hexafluoroacetylacetone (enol) adsorbed on fluorinated rutile TiO2(110), with 5.2 terminal F and 5.2 bridging F per nm², adsorbed without dissociation, 0.87/nm²
functional: r2SCAN+rVV10
remark: the surface is metastable, as it has a lower form
minimum non-bonding separation of adsorbate F from surface Ti: 3.69 angstrom